Simulation summary

We ran r2SCAN+D3(BJ) on MgO8Sb4 [P-1] and found that its electron effective mass m* is 1.07 mₑ.

When C18H16Cl2N4Pd [P-1] (at 1 GPa) is calculated with LDA (remark: doubtful), the electron effective mass m* is 8.91 mₑ.

We ran LAK on alpha-AgGaO2 [R-3m] (+1.6% [0001] uniaxial strain, lateral dimensions fixed) and found that its electron effective mass m* is 0.32 mₑ.

When Sb3ScSe4Te2 [Cm] (-1% strain applied along the [010] axis) is calculated with rev-vdW-DF2, the electron effective mass m* is 0.27 mₑ.

We ran r²SCAN on tetragonal CaO4W and found that its electron effective mass m* is 3.37 mₑ.

We ran r²SCAN on K2Mn2SSeTe [Cm] (remark: doubtful) and found that its electron effective mass m* is 3.46 mₑ.

When HfO8Sn3 [C222] is calculated with mBJ, the electron effective mass m* is 0.41 mₑ.

When ordered In0.25Ga0.75Se [R3m] (in the InGa3S4 lattice) is calculated with r2SCAN+D3(BJ), the electron effective mass m* is 0.40 mₑ.

When ordered BaS0.25Se0.75 [Cmmm] is calculated with TM (remark: doubtful), the electron effective mass m* is 0.42 mₑ.

We ran rVV10 on C8H6N2O2S4 [P-1] and found that its electron effective mass m* is 0.92 mₑ.

When HfS5TeZr2 [P1] (biaxially strained by +2% in the (001) plane) is calculated with GLLB-SC (remark: doubtful), the electron effective mass m* is 0.78 mₑ.

When CsLuCl2Br2 [R3m] (at 0.5 GPa) is calculated with rev-vdW-DF2 (remark: doubtful), the electron effective mass m* is 1.82 mₑ.

We ran LDA on Cl2Li5PS4 [Amm2] and found that its electron effective mass m* is 1.23 mₑ.

When ε-O (at a pressure of 6 GPa) is calculated with rev-vdW-DF2, the electron effective mass m* is 1.16 mₑ.

We ran r²SCAN on C8H6Te2 [P21/c] (at a pressure of 1 GPa) and found that its electron effective mass m* is 1.81 mₑ.

When B8 BaO (at a pressure of 12 GPa) is calculated with PBEsol, the electron effective mass m* is 0.45 mₑ. Measurements on BaO (phase not stated) at ambient pressure find an electron mass of 0.86 m_e (500 to 700 K, polaron, Hall mobility).

When C4H9Cl2F3O3PSeSb [P21/c] is calculated with HISS+SOC, the electron effective mass m* is 1.95 mₑ.

When As2B4NP [P-4m2] is calculated with SCAN, the electron effective mass m* is 0.32 mₑ.

When LiNaS2Zn [P3m1] (biaxially strained by -0.75% in the (0001) plane) is calculated with BLYP+D3, the electron effective mass m* is 0.21 mₑ.

We ran HSE06 on ordered AlP0.6As0.4 [C2] (remark: doubtful) and found that its electron effective mass m* is 0.31 mₑ.

When Ca3GeO5 [P-43m] is calculated with rSCAN, the electron effective mass m* is 0.43 mₑ.

When Br6PdTe2 [P-1] is calculated with LDA, the electron effective mass m* is 0.77 mₑ.

When h-O3W [P6/mmm] (+2% equibiaxial strain in (11-20), other strain components zero) is calculated with MS-PBEl, the electron effective mass m* is 0.26 mₑ. In the lab, unstrained O3W (P21/c) shows an electron mass of 0.9 m_e (298 K, approximate value).

We ran rev-vdW-DF2 on Ga7InS3Se5 [P3m1] (biaxially strained by -3% in the (0001) plane) (remark: doubtful) and found that its electron effective mass m* is 0.53 mₑ.